LiF(100) grown on tetragonal GeO$_{2}$(100)
functional: r2SCAN+rVV10 with HSE06 band edges
VBO (LiF relative to GeO$_{2}$): -2.46 eV
CBO (LiF relative to GeO$_{2}$): 5.64 eV

YCuO$_{2}$(11$\bar{2}$0) on hexagonal GaN(0001)A
functional: r2SCAN+rVV10
ideal work of separation (W$_{sep}$): 2.38 J/m^2
minimum atom–atom distance between film and substrate: 1.88 Å
dipole-induced potential shift at the interface: 0.356 eV